Simulation summary

Y2ScInO in P4/mmm, tetragonal / optB88-vdW / formation energy from the elements -1.59 eV/atom
Fr3Cs3H2Br4 in C2/m, monoclinic / DFT-HSE06 / theoretical bandgap 3.73 eV
Nb3Au2 in I4/mmm, tetragonal / MACE-MPA-0 (machine-learned potential) / formation energy from the elements -0.14 eV/atom
ordered Mg0.5Zn0.5O in Pmmn, orthorhombic, +0.75% biaxial strain in the (100) plane / DFT-r2SCAN / lattice parameter a 2.989 Å / b-axis length 4.263 Å / c 6.033 Å / theoretical density 5.256 g cm⁻³ / mean NN distance 2.107 Å / shortest O–neighbor distance in the first coordination shell 2.098 Å
YCuZnAl2 in I4mm / M11-L / theoretical bandgap 0.00 eV
Rh2CuIn3 in Cmmm, orthorhombic / DFT-PBEsol / electronic density of states near the Fermi level (within about 0.2 eV) 0.439 states/eV per atom
Eu2NiPdZn2Al4 in Amm2, orthorhombic / r²SCAN+SOC / magnetic moment 1.38 μB per atom
Na5CuO2Te in P4/mmm, tetragonal / DFT-PBEsol / total (electronic + ionic) dielectric constant 7.7
BaCa5Ga2O2 in I4/mmm, tetragonal / SevenNet-l3i5 (machine-learned potential) / arithmetic mean of the Voigt and Reuss shear moduli 24.46 GPa / Young's modulus E in the Hill approximation 61.95 GPa / max. Γ phonon freq. (computed cell) 286.4 cm^-1 / ν_VRH 0.267 / longitudinal sound speed in the polycrystalline material 4.650 km/s / polycrystalline shear wave velocity 2.623 km/s
CaCu2In in P4/mmm / GAM / K_0 49 GPa
VSi in P213, cubic / HSE12s / lowest optical phonon frequency at Γ (imaginary shown as negative) 159.8 cm^-1
Nb3Ru in Immm, orthorhombic / RPA@r²SCAN / formation energy from the elements -0.21 eV/atom
KLiS in P4/nmm, tetragonal, on the lattice of RbLiS / DFT (LDA) (remark: doubtful) / harmonic mean of the directional hole effective masses 1.099 m0
Ca2Ag3Ga in Cm, monoclinic / optB88-vdW / electronic density of states near the Fermi level (within about 0.2 eV) 0.552 states/eV per atom
BeGaAlSe4 in I-4, tetragonal, -1.6% biaxial strain in the (001) plane / DFT-r2SCAN / strain energy 3.127 meV/atom / average in-plane stress (tensile positive) -1.428 GPa
HfNbSe4 in P2/m / r²SCAN+D3(BJ) / lowest optical phonon frequency at Γ (imaginary shown as negative) 79.58 cm^-1
CdBr3 in C2 / DFT-PBEsol / formation energy from the elements -0.76 eV/atom
Ga2Al3Sb3As2 in Imm2, orthorhombic / TM / cell volume per atom 26.1 A^3/atom
CoRhAs2 in Pmn21, orthorhombic / DFT-HSE06 / longitudinal sound speed in the polycrystalline material 5.496 km/s / polycrystalline shear wave velocity 2.886 km/s / elastic Debye temperature θ_D 397.3 K
Ti2AgNiAl2 in P-6m2 / DFT-PBEsol / electronic density of states near the Fermi level (within about 0.2 eV) 0.924 states/eV per atom / arithmetic mean of the Voigt and Reuss shear moduli 57.56 GPa / Young's modulus E in the Hill approximation 151.1 GPa / second-order elastic constant C11 247.1 GPa / second-order elastic constant C12 105.4 GPa / second-order elastic constant C13 85.31 GPa
Zr4AlC2Sb in P-6m2, hexagonal / DFT-r2SCAN / formation energy from the elements -0.85 eV/atom
Mg2ZnIn in Cmmm, orthorhombic, on the lattice of Mg2AuIn / r²SCAN+rVV10 (remark: doubtful) / average Fermi velocity 10.24 10⁵ m/s
Sc3GeSe2 in Immm, orthorhombic, -1.5% uniaxial strain along [100] / DFT (LDA) / electronic density of states near the Fermi level (within about 0.2 eV) 0.356 states/eV per atom / strain energy 1.751 meV/atom / stress along the uniaxial loading direction (positive for tension) -1.894 GPa
TiSnPtS6 in R3, rhombohedral, -1.2% biaxial strain in the (0001) plane / rVV10 / cell volume per atom 21.1 A^3/atom